Calculated properties

## NiAl (Pm-3m), O trapped at a vacancy of Ni, O next to 4 Al and 1 Ni
r2SCAN results
energy quantum of the softest of the three localised oxygen vibrations with the host held fixed: 41 meV
intermediate ħω of the three localized O modes in a rigid host lattice: 41 meV
vibrational quantum hν of O in a rigid host (stiffest of three modes): 48 meV

## cubic wolfram (Im-3m), O(i) diffusion, at the highest-energy saddle point for 3D diffusion, O coordinated by 5 W
r2SCAN results
lower vibrational energy ħω of O perpendicular to the migration path (host atoms fixed): 57 meV
energy ħω of the higher of the two O modes transverse to the diffusion path (frozen lattice): 106 meV

## cubic platinum dialuminide (Fm-3m), oxygen trapped by the aluminum vacancy, 3-fold Al-coordinated O, one Pt atom transferred from the Pt to the Al sublattice
r2SCAN results
energy quantum of the softest of the three localised oxygen vibrations with the host held fixed: 32 meV
intermediate ħω of the three localized O modes in a rigid host lattice: 56 meV
vibrational quantum hν of O in a rigid host (stiffest of three modes): 59 meV

## cubic AlIr (Pm-3m), oxygen trapped by the iridium vacancy, O coordinated by 4 Al and 1 Ir
r2SCAN results
remark: the real crystal is probably full of vacancies, unlike this ideal one
energy quantum of the softest of the three localised oxygen vibrations with the host held fixed: 40 meV
intermediate ħω of the three localized O modes in a rigid host lattice: 40 meV
vibrational quantum hν of O in a rigid host (stiffest of three modes): 62 meV

## Hf (P63/mmc), interstitial O, most stable site, O next to 6 Hf
r2SCAN results
energy quantum of the softest of the three localised oxygen vibrations with the host held fixed: 51 meV
intermediate ħω of the three localized O modes in a rigid host lattice: 51 meV
vibrational quantum hν of O in a rigid host (stiffest of three modes): 51 meV

## hexagonal pentatitanium trisilicide (P6_3/mcm), O(i) diffusion, highest-lying saddle-point configuration for oxygen migration in the [001] direction, 3-fold coordinated by titanium
r2SCAN results
lower vibrational energy ħω of O perpendicular to the migration path (host atoms fixed): 64 meV
energy ħω of the higher of the two O modes transverse to the diffusion path (frozen lattice): 64 meV

## tetragonal niobium trialuminide (I4/mmm), O(i) diffusion, highest saddle point along the three-dimensional migration path, O adjacent to 3 Al and 2 Nb
r2SCAN results
lower vibrational energy ħω of O perpendicular to the migration path (host atoms fixed): 74 meV
energy ħω of the higher of the two O modes transverse to the diffusion path (frozen lattice): 74 meV

## cubic scandium trialuminide (Pm-3m), oxygen trapped by the aluminum vacancy, O coordinated by 3 Al and 2 Sc
r2SCAN results
energy quantum of the softest of the three localised oxygen vibrations with the host held fixed: 35 meV
intermediate ħω of the three localized O modes in a rigid host lattice: 44 meV
vibrational quantum hν of O in a rigid host (stiffest of three modes): 54 meV

## AuAl2 (Fm-3m), interstitial O, most stable site, O next to 2 Al
r2SCAN results
energy quantum of the softest of the three localised oxygen vibrations with the host held fixed: 11 meV
intermediate ħω of the three localized O modes in a rigid host lattice: 44 meV
vibrational quantum hν of O in a rigid host (stiffest of three modes): 97 meV

## cubic AlSc (Pm-3m), O(i) diffusion, highest saddle point along the three-dimensional migration path, O adjacent to 1 Al and 2 Sc
r2SCAN results
lower vibrational energy ħω of O perpendicular to the migration path (host atoms fixed): 55 meV
energy ħω of the higher of the two O modes transverse to the diffusion path (frozen lattice): 76 meV

## cubic copper (Fm-3m), O bound to a monovacancy, O coordinated by 4 Cu
r2SCAN results
energy quantum of the softest of the three localised oxygen vibrations with the host held fixed: 28 meV
intermediate ħω of the three localized O modes in a rigid host lattice: 38 meV
vibrational quantum hν of O in a rigid host (stiffest of three modes): 38 meV

## TiAl (P4/mmm), O trapped at a vacancy of Ti, O next to 2 Al and 3 Ti
r2SCAN results
remark: run without spin, though r2SCAN would give the crystal moments
energy quantum of the softest of the three localised oxygen vibrations with the host held fixed: 34 meV
intermediate ħω of the three localized O modes in a rigid host lattice: 44 meV
vibrational quantum hν of O in a rigid host (stiffest of three modes): 61 meV

## hexagonal elemental ruthenium (P6_3/mmc), O(i) diffusion, highest-lying saddle-point configuration for oxygen migration in the [001] direction, 3-fold coordinated by ruthenium
r2SCAN results
lower vibrational energy ħω of O perpendicular to the migration path (host atoms fixed): 93 meV
energy ħω of the higher of the two O modes transverse to the diffusion path (frozen lattice): 93 meV

## hexagonal titanium (P6_3/mmc), oxygen at an interstitial site, energetically preferred site, O with 6 neighboring Ti
r2SCAN results
energy quantum of the softest of the three localised oxygen vibrations with the host held fixed: 57 meV
intermediate ħω of the three localized O modes in a rigid host lattice: 57 meV
vibrational quantum hν of O in a rigid host (stiffest of three modes): 58 meV

## Ti2AlC (P63/mmc), O trapped at a vacancy of Al, O next to 3 Ti
r2SCAN results
energy quantum of the softest of the three localised oxygen vibrations with the host held fixed: 47 meV
intermediate ħω of the three localized O modes in a rigid host lattice: 47 meV
vibrational quantum hν of O in a rigid host (stiffest of three modes): 57 meV